| crystal | space group | system | functional | remark | result |
|---|---|---|---|---|---|
| amorphous In-Ga-Zn oxide (In:Ga:Zn = 2:3:1) | - | Zn atom (bonded to 4 O; 3.43 Å from the defect) at an O vacancy (charge +2; the missing O was bonded to 1 In and 2 Ga; nearest metals Ga at 2.4 Å, In at 2.5 Å, Ga at 3.4 Å, In at 3.4 Å and Ga at 3.4 Å) | LAK on r2SCAN geometries | such values missed their lab check; a learned potential made the glass; includes a lasting rearrangement of the glass | quadrupole coupling C_Q of ⁶⁷Zn 15.8 MHz |
| wurtzite AlN | P63mc | Tc on Al's site, charge -1, spin 5/2, about C3v symmetry, nucleus: Al with 4 N at 1.85 to 1.90 Å, 3.07 Å from the atom with the most spin, mean of 3 alike | PBEsol on HSE06 geometries | the isotropic part lacks core polarization | isotropic ²⁷Al hyperfine coupling a 3.32 MHz; axial ²⁷Al hyperfine coupling b (A∥ = a + 2b) 0.43 MHz |
| amorphous indium gallium oxide with an atomic In:Ga ratio of 1:5 | - | O atom (bonded to 3 Ga; 3.84 Å from the defect) at an O vacancy holding one H (charge -1; as H on metal; the missing O was bonded to 1 In and 2 Ga; nearest metals Ga at 1.6 Å, In at 1.7 Å, Ga at 2.2 Å, Ga at 3.3 Å and In at 3.4 Å) | DFT-r2SCAN | not checked against measurements; a learned potential made the glass; metals trap two of the electrons, and in HSE06 such forms are almost never as stable as charge +1; includes a lasting rearrangement of the glass; without the cell's charged background, about 0.2 eV higher per unit of positive charge; with the core hole its sign may differ | initial-state O 1s binding-energy shift (relative to its element's mean in the defect-free film) 0.93 eV; initial-state O 1s binding-energy shift (relative to the same atom without the defect) 0.23 eV |
| otherwise clean (110)-oriented InP surface | - | reaction Al(CH3)2* → AlCH3* + CH3* (decomposition of an adsorbed fragment; the group's CH3 moves to a surface In atom that is bonded to its site, and its Al atom bonds to a surface P atom that is two bonds from its site) at two bonded surface atoms (In-CH3 and P-Al(CH3)2), A = 1.47 nm² per surface cell | rev-vdW-DF2//r2SCAN+rVV10 | not checked against measurements; the initial surface has a lower form; the surface rearranged as it relaxed | reaction energy 0.25 eV |
| CH₃ on the Al-terminated (110) surface of Al₃Ta precovered with 8.6 Cl/nm² | - | in-plane cell area 1.4 nm² | rev-vdW-DF2 | the surface itself rearranges; the layer rearranges into a lower form than its reference; may include a further rebuilding of the surface | shortest bond from adsorbate C to surface Al 2.17 Å; longest C-H bond length within the adsorbate 1.11 Å |
| BN | F-43m | recoiling B atom, bonded to 4 N, 184-atom cell at 0 K, kicked along [0.27 -0.77 1], 48° from pointing at a bonded neighbour, on a line that passes 0.6 Å from the B atom 2.5 Å ahead, one trajectory after a recoil of 117 eV | r2SCAN molecular dynamics | - | kinetic energy of the struck atom (at 1.98 fs) 108.35 eV; kinetic energy of the struck atom (at 2.99 fs) 102.23 eV; kinetic energy of the struck atom (at 4.57 fs) 79.74 eV; kinetic energy of the struck atom (at 6.99 fs) 57.22 eV; kinetic energy of the struck atom (at 10.09 fs) 52.65 eV; kinetic energy of the struck atom (at 15.13 fs) 24.66 eV |
| InGaZnO₄ (amorphous, low density, 5.53 g/cm³) | - | In atom (bonded to 5 O; 3.81 Å from the defect) at an O vacancy with one H 4.3 Å away (charge +1; as H on metal; the missing O was bonded to 3 Ga and 1 Zn; the metals nearest to the vacant site are Ga at 2.1 Å, Zn at 2.2 Å, Ga at 2.4 Å, Ga at 2.5 Å and Ga at 3.1 Å) | DFT-r2SCAN | such values missed their lab check, which had only other elements; a learned potential made the glass; the structure isn't a minimum in HSE06 | quadrupole coupling C_Q of ¹¹⁵In 115 MHz; field-gradient asymmetry η 0.80 |
| monoclinic ZrO2 | P21/c | N on O's site, on the O site with 3 Zr neighbours at a mean 2.09 Å, net spin 0 μB at charge +3 and 1 μB at charge +2, in a metastable form at charge +3 | DFT-HSE06 | one charge is never the lowest (negative U); a lower electronic state was found; such values missed their lab check | emission width at 0 K (electron capture at charge +3) 0.63 eV |